First-principles data

r²SCAN predicts that O dopant at an Si lattice site, 1/2⟨110⟩{001} Lomer edge dislocation, in cubic Si (silicon) (space group Fd-3m, cubic) (Burgers vector 1/2⟨110⟩, line along ⟨110⟩, glide plane (001), core structure: 5/7 ring, one defect per 15.4 Å of line) (remark: the crystal between the cell's cores is strongly sheared) has a dNN(O), bulk, q = 0 of 1.69 angstrom, a Löwdin charge of O in the bulk, charge state 0 of -0.78 e and a ΔV_rel (bulk, q = 0) of -13.0 Å^3.